DFT results

compound	space group	case	theory	remark	electron effective mass m* [m0]
Al2GaS3	C2/m	-	rev-vdW-DF2	doubtful	0.70
AuSnAs	C2	-	HSE06	doubtful: the gap is so narrow that the bands may be inverted	0.28
Ga6PAs2Sb3	Cm	-	r²SCAN	doubtful: the gap is so narrow that the bands may be inverted	0.04
CaPdSeO6	P312	-	HSE06	-	2.86
ordered Cd0.5Hg0.5BeTe2	I-42m	-	WC	-	0.27
Sr2Bi2O2Te3	C2/m	-	PBEsol	-	0.34
ZrSnSe4	P2_1/m	nanosheet, thickness 1 layer	r²SCAN+D3(BJ)	-	0.59
rubidium hexafluorobromate(V)	R-3m	-	vdW-DF	doubtful: the result may owe much to the strain of another method's geometry	3.38
NiSiSe	Pca21	-	HISS	-	0.59
Sc2AlN3	C2/m	-	r²SCAN	doubtful	0.33
ordered In0.625Ga0.375Te0.5Se0.5	Cm	-	r²SCAN+D3(BJ)	-	0.23
Rb2Cu2ZrS4	C2/m	-	MVS	doubtful: the gap is so narrow that the bands may be inverted	0.56
Zn4Sn2SiGeN8	Pm	-	PBEsol	-	0.15
pyrochlore scandium disilicate	-	-	TASK	doubtful	3.63
In2Al2BAs5	R3m	-	HISS	doubtful: the gap is so narrow that the bands may be inverted	0.08
ScAl5N6	P31m	-	HLE16	-	2.10
Li2PtBr6	P-31m	-	r²SCAN+D3(BJ)	-	1.88
Cs4H2FBr	Pmmm	-	r²SCAN	-	0.69
ZrBrCl	R3m	nanosheet, N = 4 layers	HSE06+D3(BJ)	-	0.79
Li3BiO4	I-43m	-	HSE06	-	0.52
InSbTe3	Pnma	-	r²SCAN+rVV10+SOC	-	0.27
Pb2SSe	Pmn21	-	r²SCAN	-	0.17
anti-Ruddlesden–Popper Ca4As2O	I4/mmm	-	EV93	-	0.30
SbTeSe	C2/m	-	HSE12s	-	0.23
BaSr3O8	Pmm2	-	MGGAC	-	1.64
Sr3SSe2	Immm	-	PBEsol	doubtful	0.38
ordered Mg0.2Cd0.8S0.6Te0.2Se0.2	Pm	-	GLLB-SC	-	0.17
zinc cyanamide	R-3m	-	PBEsol	-	0.69
PtS2Cl2	C2/m	-	r²SCAN+rVV10	doubtful	0.96
YMn3Al2Ga2O12	C2/m	-	r²SCAN+rVV10	not the ground state; doubtful	9.19
CsC2N5	C2/c	-	PBEsol	doubtful	5.05
lithium orthoniobate	Pmn2_1	-	LDA	doubtful	2.55